Calculated properties

compound  space group  theory  formation energy [eV per atom]
HoMoO4Br  P-1  r2SCAN  -2.66
triclinic C8H19N2O2PS2  P-1  r²SCAN+rVV10  -0.33
tetragonal HfNiP2  P4/nmm  r2SCAN  -0.94
HfFeSn  P-62m  r2SCAN  -0.18